Computed values

crystal & space group & system & theory & result \\
\hline
trigonal sodium yttrium bromide (Na3YBr6) & P-31c & element: Na, temperature: 600, vacancies: 2 & PET-MAD, by classical dynamics & log₁₀ D_tr of Na (or upper bound) at 600 K for a vacancy fraction of 2% on its sublattice (universal-potential MD) -5.59 cm²/s; log10 partial ionic conductivity of sodium at 600 K with 2% of Na sites unoccupied (MD with a universal ML force field, value or upper bound) -0.90 S/cm; activation energy for Na diffusion with 2% Na vacancies from MD with a universal potential 0.36 eV \\
tetragonal LaEuPd6 & P4/mmm & - & r²SCAN & volume 18.2 Å^3/atom \\
GaSe:Cd ([Cd] = 10^18.5 cm⁻³, growth temperature 900 °C, anion share 0.7) & - & - & r2SCAN & common logarithm of the number of holes per cubic centimeter 17.86; acceptor ionization energy E_A 0.124 eV; log₁₀ solid solubility (cm⁻³) 18.47; supersaturation of the dopant 0.0125 eV \\
rhombohedral Th2O2NF(11-20) surface & R3m & - & r²SCAN & ionisation energy IE at the slab's level of DFT 4.10 eV; E_vac − E_CBM with the slab's XC functional 0.47 eV \\
cubic ZnRh2Se4 & Fd-3m & - & HSE & theoretical minimum vertical gap between the valence and conduction bands 1.50 eV \\
trigonal LiY3Br2 & P-3m1 & - & r²SCAN & magnetic moment per atom 0.12 μB per atom \\
hexagonal Cu4AuSc5O10 & P6_3/mmc & - & HSE & calculated density 5.33 g/cm3; formation energy with respect to competing phases 34 meV atom⁻¹ \\
rhombohedral AuBi & R-3m & - & r2SCAN+rVV10 & formation enthalpy 0.03 eV per atom \\
Ge: germanium with 2 C added and 3 Ge removed, structure 5b31e2 & - & - & PBEsol & ΔE vs. initial structure -0.17 eV \\
ThIrSi & P4/nmm & - & GGA-PBE & magnetic moment per atom 0.00 μB per atom \\
H2N–Si–O–Si(NH)–NH2 dimers & - & - & GGA-PBE & strain and crowding energy E_strain+crowding 0.71 eV per dimer; E_ion 4.07 eV \\
monoclinic LiLa2MnO6 & P2_1/c & - & r2SCAN+U & calculated density 6.32 g/cm3; formation energy with respect to competing phases 52 meV atom⁻¹; N(E_F) 0.57 per eV per atom \\
ScRh3B & Pm-3m & (110) surface & r2SCAN+rVV10 & E_surf 2.60 J m-2 \\
GaN: GaN with 2 C added and 1 N removed, structure 226abb & - & - & PBEsol & ΔE vs. initial structure 0.69 eV \\
tetragonal MgIn2Te2O10 & P4_2/mnm & - & HSE06+D3 & formation enthalpy -1.55 eV per atom \\
CuSc2PTe2 & R3m & - & r2SCAN+rVV10 & magnetic moment per atom 0.00 μB per atom \\